First-principles data

compound  space group  case  functional  calculated maximum gap around the Fermi energy [eV]  calculated occupied-unoccupied gap [eV]
tetragonal LiTlSe2  I-42d  substitutional In impurity at the Tl site, 1 out of 8  evGW0@r2SCAN  1.725  1.725